- Na5As2H (Cmc2_1): r2SCAN with independent particles and r2SCAN's gap, where absorption reaches 1 per μm photon energy at which absorption reaches 1 per μm 1.00 eV